Computed values

* ordered In$_{0.5}$Al$_{1.5}$O$_3$ (space group R$\bar{3}$, rhombohedral): PBE formation energy from the elements -2.54 eV/atom
* VTl$_2$CS (space group P$\bar{6}$m2, hexagonal): RPBE (remark: doubtful: it includes the strain energy of another functional's geometry) formation energy from the elements 0.33 eV/atom
* HfSiCSn (space group P3m1, trigonal): MS2 (remark: doubtful: it includes the strain energy of another functional's geometry) formation energy from the elements 0.57 eV/atom
* Ni$_2$CrHo$_2$Si$_5$ (space group Ibam, orthorhombic): PBE formation energy from the elements -0.69 eV/atom
* SrLa (space group Pm-3m): PET-MAD-S 1.6 (machine-learned potential) formation energy from the elements 0.15 eV/atom
* SnW$_3$S$_7$Se (space group P3m1, trigonal): r²SCAN (remark: doubtful: it includes the strain energy of another functional's geometry) formation energy from the elements -0.60 eV/atom
* SrZrPd2As2 (space group R3m): PET-OMat-S (machine-learned potential) formation energy from the elements -0.81 eV/atom
* NbNa$_2$AsO$_6$ (space group R32, rhombohedral): PBEsol formation energy from the elements -1.60 eV/atom
* Al5InAs6 (space group Cm): MACE-MPA-0 (machine-learned potential) formation energy from the elements -0.43 eV/atom
* Ti$_2$ZrHfSi$_4$ (space group Pmmm, orthorhombic): optB88-vdW (remark: doubtful: it includes the strain energy of another functional's geometry) formation energy from the elements -0.42 eV/atom
* rock salt BAs: PBE formation energy from the elements 0.88 eV/atom
* WTiZrN$_3$ (space group P3m1, trigonal): PET-OMat-S (machine-learned potential) formation energy from the elements -1.15 eV/atom
* PdPtTe$_4$ (space group P2$_1$/c, monoclinic): PET-OMAD-S (machine-learned potential) formation energy from the elements -0.27 eV/atom
* Ag4TiSe2S2 (space group P-421m): r²SCAN (remark: doubtful: it includes the strain energy of another functional's geometry) formation energy from the elements -0.53 eV/atom
* HgSiAsBi (space group R3m, rhombohedral): PBE formation energy from the elements 0.31 eV/atom
* Sr2TiZrO6 (space group I4/m): PBE (remark: doubtful: it includes the strain energy of another functional's geometry) formation energy from the elements -3.19 eV/atom